Simulation summary

[PBE] GeSiO4(001) slab (No. 4), film thickness 21.1 Å: ionization potential = 8.07 eV
[HSE03] MgO (Fm-3m), (001) surface, 10.5 Å film: ionization potential = 6.20 eV [lab value: MgO (Fm-3m): ionisation energy 9.1 eV (UPS)]